Computed values

An O atom (bonded to 4 In; 3.40 Å from the defect) at an O vacancy (charge +2; the missing O was bonded to 2 In and 1 Ga; nearest metals Ga at 2.1 Å, In at 2.2 Å, In at 2.3 Å, In at 3.1 Å and Zn at 3.4 Å) in amorphous In-Ga-Zn oxide (In:Ga:Zn = 3:1:1) was studied in HSE06 on r2SCAN geometries (remark: such values missed their lab check; a learned potential made the glass), where its NQCC C_Q for ¹⁷O equals 3.02 MHz.
An O atom (bonded to 1 In, 2 Ga and 1 Zn; 2.55 Å from the defect) at an O vacancy (charge 0; the missing O was bonded to 1 In and 2 Ga; nearest metals Ga at 1.5 Å, In at 1.9 Å, Ga at 2.4 Å, Ga at 3.3 Å and Ga at 3.7 Å) in amorphous In-Ga-Zn-O (In:Ga:Zn = 2:3:1) was studied in HSE06 on r2SCAN geometries (remark: such values missed their lab check; a learned potential made the glass), where its NQCC C_Q for ¹⁷O equals -2.15 MHz.
Within LAK on r2SCAN geometries, an O atom (bonded to 4 Zn; 2.58 Å from the defect) at an O vacancy (charge +2; the missing O was bonded to 1 Ga and 3 Zn; nearest metals Zn at 2.2 Å, Zn at 2.4 Å, Zn at 2.8 Å, Ga at 2.9 Å and Ga at 3.1 Å) in gallium zinc oxide (amorphous, 1 Ga per 5 Zn) (remark: such values missed their lab check; a learned potential made the glass; includes a lasting rearrangement of the glass) is found to have a NQCC C_Q for ¹⁷O of -2.54 MHz.
An O atom (bonded to 1 In, 1 Ga and 2 Zn; 2.76 Å from the defect) at an O vacancy holding one H (charge -1; as H on metal; the missing O was bonded to 2 In and 1 Ga; nearest metals Ga at 2.0 Å, In at 2.4 Å, In at 2.4 Å, Zn at 3.1 Å and Ga at 3.1 Å) in amorphous In-Ga-Zn-O (In:Ga:Zn = 2:1:3) was studied in r²SCAN (remark: such values missed their lab check; a learned potential made the glass; it may ionize in a larger cell; metals trap two of the electrons, and in HSE06 such forms are almost never as stable as charge +1; includes a lasting rearrangement of the glass; the sign means little, as η is near 1), where its NQCC C_Q for ¹⁷O equals -3.89 MHz and its quadrupolar asymmetry parameter ηQ equals 0.96.